First-principles data

When a Mg–O defect pair (Mg(Zn)–O(i)) in ZnGaInO4 (space group P2/m) (no cation disorder, lowest-energy defect geometry at each charge) is calculated with DD-r²SCAN (remark: not checked against measurements), the relaxation volume in charge state -2 with the Fermi level at the valence band maximum is 4.9 Å³, the relaxation volume in charge state -2 with the Fermi level at the conduction band minimum is -2.4 Å³, the ∂E^f/∂ε_biax, (001) plane, tensile ε > 0, q = -2, EF = VBM is -289 meV/% and the ∂E_form/∂ε for [100] uniaxial loading with free lateral relaxation, tensile strain positive, charge -2, Fermi energy at the VBM is -55 meV/%.
When B migration by the interstitial mechanism in NiSi (space group Pnma) (at the highest saddle for diffusion along [100], B next to 3 Si and 3 Ni) is calculated with r2SCAN (remark: rough, from a coarse k-mesh), the trace of the relaxation volume tensor is 9.4 Å³.
When Cd on Sc's site in L12 Al3Sc (space group Pm-3m) is calculated with PBEsol (remark: not checked against measurements), the trace of the relaxation volume tensor is 6.3 Å³, the biaxial strain coefficient of the formation energy, (001) plane, tensile strain positive is -57 meV/% and the dE_f/dε (uniaxial stress ∥ [100], tensile ε > 0) is -23 meV/%.
We ran HSE06 on a K interstitial in α-quartz SiO2 (space group P3221) (ground-state configuration in each charge state) (remark: a doubtful state; depends on the cell's size; not checked against measurements) and found that its relaxation volume in charge state -1 with the Fermi level at the valence band maximum is 57.6 Å³, its relaxation volume in charge state -1 with the Fermi level at the conduction band minimum is 40.8 Å³, its ∂E^f/∂ε_biax, (001) plane, tensile ε > 0, q = -1, EF = VBM is -245 meV/%, its strain sensitivity of the defect formation energy under [100] uniaxial tensile stress, signed minimum over orientations (q = -1, Fermi level at VBM) is -173 meV/% and its maximum strain derivative of the defect formation energy over orientations, uniaxial tension along [100], charge state -1, Fermi level at the VBM is -58 meV/%.